Calculated properties

HSE06 predicts that ordered PdSi2.5Ge0.5P2 (space group P1) (-4.5% strain applied along the [010] axis) has a distance from Si to its farthest first-shell neighbor of 2.457 Å and a mean transverse normal strain of 1.314 %.
PBEsol gives Fe8Rh3Pt2Ni3 (space group Amm2) (on the lattice of Fe8Co3Pt2Ni3) a nearest-neighbor distance averaged over all atoms of 2.477 Å and an average of the 12 shortest interatomic distances from the Rh site of 2.548 Å.
PBEsol+D3 predicts that vacancy-ordered double perovskite Br6Rb2Se (space group Fm-3m) (2 GPa) has an electron effective mass of 0.30 m_e.
r2SCAN gives ordered Cd0.2Hg0.8Te (space group I-4) a C44 of 19.99 GPa, a Poisson's ratio (Voigt–Reuss–Hill average) of 0.346, a longitudinal acoustic velocity (polycrystalline average) of 2.837 km s⁻¹, a shear sound speed (polycrystalline) of 1.376 km s⁻¹ and a θD^el of 140.0 K.
PBEsol gives AgSScSe (space group R3m) a formation energy of -1.12 eV per atom.
r2SCAN gives NbO2 (space group Pa-3) a formation energy of -2.61 eV per atom. Experiment gives NbO2 (I41/a) a formation enthalpy of -189.7 kcal/mol (298 K).
r2SCAN+D3(BJ) gives Cs2O4U (space group I4/mmm) (+1.5% (001) biaxial strain) a strain energy per atom of 4.301 meV per atom and an average of the two in-plane principal stresses (tension taken as positive) of 2.181 GPa.
HSE06 gives Al4Cu3La2Mg (space group P-4m2) a V/N of 20.1 Å^3/atom.